* α-cristobalite SiO2(101) with 4.9 single silanols per nm², band of the O-H stretch of hydrogen-bonded OH bonded to Si (the lower in wavenumber of 2 such; one mode per cell) at the reacting site after the step Hf-O-H* + AlMe3 → Hf-O-AlMe2* + CH4 (earlier: HfCl4 binds at O-H and loses Cl as HCl, then H2O replaces the grafted group's Cl with OH, releasing HCl (three times)), 1.6 nm² cell: r2SCAN+rVV10 (remark: not checked against measurements; the product may have lower forms) per-cell infrared absorption intensity for light polarized normal to the surface 390 km/mol
* gaseous Fe(CO)3, name: tricarbonyliron: G0W0@ωB97X-D3(BJ)//ωB97X-D3(BJ) (remark: not checked against measurements) negative of the energy of occupied level 7 relative to vacuum, counted from the highest, degenerate levels grouped 14.6 eV, negative of the energy of occupied level 8 relative to vacuum, counted from the highest, degenerate levels grouped 14.7 eV, negative of the energy of occupied level 9 relative to vacuum, counted from the highest, degenerate levels grouped 15.5 eV, negative of the energy of occupied level 10 relative to vacuum, counted from the highest, degenerate levels grouped 16.1 eV, negative of the energy of occupied level 11 relative to vacuum, counted from the highest, degenerate levels grouped 16.3 eV, negative of the energy of occupied level 12 relative to vacuum, counted from the highest, degenerate levels grouped 18.6 eV
* wurtzite aluminum nitride (space group P63mc), Cl_N, total spin moment of 0 μB in the 0 charge state and 1 μB in the -1 charge state: HSE06 + one-dimensional multiphonon theory (remark: such values missed their lab check badly, and real capture can be far faster) direct non-radiative multiphonon capture cross-section for electrons at room temperature, defect initially in charge state 0 1.3e-19 cm², direct non-radiative multiphonon capture cross-section for electrons at 150 K, defect initially in charge state 0 1.1e-19 cm², direct non-radiative multiphonon capture cross-section for electrons at 450 K, defect initially in charge state 0 1.6e-19 cm², nonradiative electron capture coefficient at room temperature, direct multiphonon emission, for a center initially in charge state 0 2.8e-12 cm³/s, thermal activation energy of σn near 300 K, electron capture at q = 0 0.01 eV
* Al/Ru-terminated RuAl(110) with one Ru atom 2.1 Å below the surface replaced by H, H at the side of the vacancy, vacancy formation included: rev-vdW-DF2 (remark: this method missed its lab check on pure metals) energy to substitute H for Ru, with H from ½ H2(g) and Ru returned to Ru(s) 1.05 eV, seg. energy (ref. like site at depth 4.2 Å, negative favors this site) -0.49 eV
* reaction Al(N(CH3)2)2(Me-amd)* → Al(N(CH3)2)(Me-amd)* + N(CH3)2* on Al-terminated Ni2Al3(10-11), Me-amd: N,N'-dimethylacetamidinate: harmonic transition-state theory on RPBE//rev-vdW-DF2 (remark: the barrier may be far too high, as the path may not begin at the reactant's lowest pose) log10 of the rate constant of the forward reaction in s⁻¹ at 200 °C 11.7, log10 of the rate constant of the forward reaction in s⁻¹ at 300 °C 12.4, log10 of the rate constant of the forward reaction in s⁻¹ at 400 °C 12.8, log10 of the reverse rate constant in s⁻¹ at 300 °C, per site at unit coverages 3.5, log10 of the fraction of gas-phase collisions with the surface that lead to reaction at 300 °C -4.4
* cleavage of the Sn-O bond of a Sn(OH)3-OZn(OH)(H2O)2 model cluster (oxide of In, Ga, Zn or Sn, e.g. IGZO, ITO) by HF in water, microsolvated by 3 extra waters, 1 mol/L etchant, metal binds the entering ligand first: ωB97M-V/SMD//B3LYP-D4 (remark: this method missed its lab check; the metal has fewer neighbors than in many solids, so may react far more easily than its film; the metal may hold too few waters; ωB97M-V's barriers on metals are below measured ones; forms with a further bridge, which can be much lower, were left out) ΔE‡_elec(gas) contribution to ΔG‡ (25 °C) 12.4 kJ/mol, continuum solvation component of the Gibbs free energy barrier at 25 °C 49.5 kJ/mol, ZPE contribution to ΔG‡ at 25 °C 0.9 kJ/mol, thermal enthalpy contribution to the Gibbs free energy of activation at 25 °C -1.1 kJ/mol, activation entropy term −TΔS‡ at 25 °C 0.2 kJ/mol
* TiSi2 (space group Fddd), Be on Ti's site: r2SCAN (remark: not checked against measurements) heat of solution of beryllium (references: bulk Be and bulk Ti) 4.01 eV
* copper (space group Fm-3m), ordered alloy with Hf on 1 of 16 Cu sites, Cu15Hf (neutral, Im-3m), loaded in tension along [110] with the transverse and shear stresses relaxed: r2SCAN dilatation at 6% applied strain in tension 1.1 %, dilatation at 6.8% applied strain in tension 1.1 %, dilatation at 7.5% applied strain in tension 1.1 %
* hexagonal La2O3 (space group P-3m1), F on O's site next to a vacancy of La, charge -3, spin 1/2, on the O site with 4 La at a mean 2.39 Å, about Cs symmetry, nucleus: La with 7 O at 2.33 to 2.70 Å, 3.87 Å from the atom with the most spin, mean of 2 alike: HSE06 integrated spin magnetization in the atom's Voronoi volume 0.005 electrons, integrated d spin density inside the atomic PAW sphere 0.003 electrons, f-projected spin magnetization within the atom's PAW sphere 0.002 electrons
* Zn3MgSe4 (space group P-43m), Ir_Zn, alloy with ordered site occupancies: r2SCAN with HSE06 band edges (remark: spin-orbit coupling matters here, and is left out; less sure for a partly filled d or f shell; the host's gap may be too narrow) (2+/+) double donor level above the valence band 0.40 eV, (2+/+) double donor level below the conduction band 2.24 eV, (+/0) donor level above the valence band 0.92 eV, (+/0) donor level below the conduction band 1.72 eV, (0/-) acceptor level above the valence band 2.33 eV, (0/-) acceptor level below the conduction band 0.31 eV
* a-In–Ga–Zn–O with cation ratio In:Ga:Zn = 2:3:1, O atom (bonded to 1 In and 2 Ga; to 1 In and 3 Ga without the defect; 2.60 Å from the defect) at an O vacancy holding one H (charge -1; as H on metal; the missing O was bonded to 1 In, 2 Ga and 1 Zn; nearest metals Zn at 1.6 Å, Ga at 2.0 Å, Ga at 2.1 Å, In at 2.5 Å and Ga at 2.9 Å): r2SCAN (remark: such values missed their lab check; a learned potential made the glass; it may ionize in a larger cell; metals trap two of the electrons, and in HSE06 such forms are almost never as stable as charge +1) electric quadrupole coupling constant C_Q of the O-17 nucleus -4.86 MHz, asymmetry parameter of the nuclear quadrupole interaction 0.85
* rhombohedral LAO (space group R-3c), (N_O–Sr_La) defect complex, net charge +2 e: r2SCAN net atomic charge from Bader analysis for one O atom 2.7 Å from the center of the defect -1.58 e, net atomic charge from Bader analysis for one La atom 2.9 Å from the center of the defect 2.13 e, average Bader charge of 3 O atoms 3.3 Å from the defect center -1.57 e, net atomic charge from Bader analysis for one O atom 3.5 Å from the center of the defect -1.56 e, net atomic charge from Bader analysis for one O atom 3.6 Å from the center of the defect -1.57 e, net atomic charge from Bader analysis for one O atom 3.7 Å from the center of the defect -1.57 e
* the gas-phase dissociative electron attachment e⁻ + TaO(OH)(OtBu)2 → Ta(OH)(OtBu)2 + O⁻: PBE0-D3(BJ)//ωB97X-D3(BJ) (remark: not checked against measurements) thermodynamic threshold (T = 0 K) 6.57 eV
* OH-functionalized 4H-SiC(0001) with one group per top-layer Si atom, band of the bend of OH bonded to Mo and Si (the higher in wavenumber of 2 such; one mode per cell) at the reacting site after the step O-H* + MoO2Cl2 → O-MoO2Cl* + HCl, simulation cell of 1.0 nm²: rev-vdW-DF2 (remark: not checked against measurements; an idealized termination; the product may have lower forms) per-cell infrared absorption intensity for light polarized normal to the surface 210 km/mol
* amorphous Ga-Zn oxide (Ga:Zn = 2:1), Ga atom (bonded to 4 O at 1.78 to 1.90 Å) (the higher in coupling of 2 such), defect-free, quenched sample 7: r2SCAN (remark: such values missed their lab check; a learned potential made the glass; the sign means little, as η is near 1) NQCC C_Q for Ga-71 30.6 MHz, asymmetry parameter of the nuclear quadrupole interaction 0.90
* reaction Ir(hfac)(CO)2* → Ir(CO)2* + hfac* on Ir(111) precovered with 11.2 Al per nm², 1.61 nm² cell, hfac: hexafluoroacetylacetonate: optB88-vdW//rev-vdW-DF2 (remark: the same calculation in rev-vdW-DF2 missed its lab check on clean surfaces' barriers; the surface itself rearranges; the search may have missed a lower arrangement of the layer; the saddle is mainly another motion than the bond's breaking; further bonds break past the saddle) apparent activation energy relative to the gas-phase reactant -5.80 eV